{"formula": "orthorhombic ordered ZrSe0.5S0.5", "sg": "No. 74", "xc": "LAK", "remark": "doubtful: it includes the strain energy of another functional's geometry", "energy of mixing from ZrS and ZrSe in the P4/nmm structure [meV/atom]": 25.07}